First-principles data

1. CrP2O6 in C2: r²SCAN+U energy of formation -2.30 eV/atom
2. Cs3NiS3 in C2/m: r2SCAN meta-GGA energy of formation -1.02 eV/atom
3. half-Heusler ZrCoBi: r2SCAN meta-GGA energy of formation -0.42 eV/atom
4. V3O in C2/m: r²SCAN+rVV10 energy of formation -1.17 eV/atom
5. Cs2TlNbTe4 in Fddd: r²SCAN+rVV10 energy of formation -0.79 eV/atom
6. Ti2NbMo2Sb4 in Cm, NSP calculation: r2SCAN meta-GGA energy of formation -0.33 eV/atom
7. Ba2CaBr6 in I4/m: r²SCAN+rVV10 energy of formation -2.37 eV/atom
8. ZnGaZrN3 in R3m: r²SCAN+rVV10 energy of formation -1.01 eV/atom
9. RbVCl3 in P63/mmc: r²SCAN+U energy of formation -1.92 eV/atom
10. Li11Pd2Pt3 in Pm-3m: r2SCAN meta-GGA energy of formation -0.40 eV/atom
11. Mg3IrO6 in R3: r2SCAN meta-GGA energy of formation -2.07 eV/atom
12. Tl6SnI10 in P-31c: r²SCAN+rVV10 energy of formation -0.64 eV/atom
13. USbAs in I4/mmm: r²SCAN+rVV10 energy of formation -0.72 eV/atom
14. AgIO3 in P213: r2SCAN meta-GGA energy of formation -0.29 eV/atom; vs experiment: AgIO3 (Pca21): formation enthalpy -41.7 kcal/mol (298 K)
15. GdIr in Fm-3m: r2SCAN meta-GGA energy of formation -0.43 eV/atom
16. Cs2MnPdF6 in Fm-3m: r2SCAN meta-GGA energy of formation -2.53 eV/atom